TiAg₂BaS₄ in I222, neutral V_Ba, vs. pure elements, 32 atoms/cell by r2SCAN → defect formation energy 6.5 eV
ordered Zr₀.₂₅Ti₀.₇₅O₂ in C222, neutral Hᵢ, vs. pure elements, 36 atoms/cell by PBEsol (remark: doubtful: it includes the strain energy of another functional's geometry) → defect formation energy 0.1 eV
Sn₆As₃I₂Cl in C2/m, neutral I_As (site 2 of 2), vs. pure elements, 36 atoms/cell by PBE → defect formation energy 0.4 eV
Ni₂GeO₄ in Fd3̄m, neutral V_O, vs. pure elements, 28 atoms/cell by WC (remark: doubtful: it includes the strain energy of another functional's geometry) → defect formation energy 3.1 eV
wurtzite MgTe, neutral V_Mg, 36-atom cell, Te-rich growth conditions by r2SCAN → defect formation energy 2.4 eV
SnCd₂O₄ in Fd3̄m, neutral V_Sn, vs. pure elements, 28 atoms/cell by MACE-MPA-0+D3(BJ) (machine-learned potential) → defect formation energy 9.7 eV
ordered Ge₂.₅Si₀.₅N₄ in R3̄m, neutral V_Ge (6-fold site), vs. pure elements, 28 atoms/cell by PBEsol → defect formation energy 7.7 eV
ordered Cd₀.₂₅Zn₀.₇₅O in P3m1, neutral Zn_Cd (site 2 of 2), vs. pure elements, 48 atoms/cell by r2SCAN → defect formation energy -1.2 eV
GaSe, neutral Ga_Se in a sheet, 36-atom cell, Se-rich growth conditions by revPBE+D3(BJ) (remark: doubtful: it includes the strain energy of another functional's geometry) → defect formation energy 4.2 eV
ordered Sn₀.₂₅Si₀.₂₅Ge₀.₅ in P1, neutral Si_Ge (site 4 of 4), vs. pure elements, 32 atoms/cell by PET-OMAD-S (machine-learned potential) → defect formation energy 0.1 eV
ZrGe₅N₈ in R3̄m, neutral Nᵢ, vs. pure elements, 28 atoms/cell by LAK (remark: doubtful: it includes the strain energy of another functional's geometry) → defect formation energy 3.8 eV
NbSiC2 in P63mc, neutral Si-on-Nb antisite, 32-atom cell, from the pure elements by r2SCAN → defect formation energy -0.1 eV